Calculated properties

With hybrid DFT (HSE06), we obtain for N on C's site next to interstitial N in 4H-SiC (space group P63mc) (4H polytype, charge +1, spin 1/2, on the quasi-cubic site of C, about Cs symmetry, nucleus: C with 4 Si at 1.86 to 1.89 Å, 2.83 Å from the atom with the most spin, mean of 2 alike) an isotropic ¹³C hyperfine coupling constant of 14.6 MHz, a b(¹³C) (where A∥ = a + 2b) of 2.70 MHz, a spin-up minus spin-down electron count in the atom's Voronoi cell of 0.024 electrons, a PAW-sphere s spin population of the atom of 0.003 electrons and a Np↑ − Np↓ in the atom's PAW sphere of 0.013 electrons.
Calculations on a vacancy of C next to interstitial H in C (space group Fd-3m) (charge 0, spin 3/2, about C3v symmetry, nucleus: C with 4 C at 1.54 Å, 2.52 Å from the atom with the most spin, mean of 3 alike, the lower in isotropic coupling's size of 2 such) with DD-PBE0 on HSE06 geometries (remark: a state with opposed spins is lower; not HSE06's ground state) yield an isotropic ¹³C hyperfine coupling constant of 3.80 MHz, a b(¹³C) (where A∥ = a + 2b) of -0.40 MHz and a spin-up minus spin-down electron count in the atom's Voronoi cell of 0.014 electrons.